First-principles data

| crystal | symmetry | theory | formation energy per atom [eV per atom] |
|---|---|---|---|
| tetragonal Sr2MgO2I2 | #139 | HSEsol | -2.43 |
| orthorhombic AlOF | #63 | HSE06+D3 | -3.36 |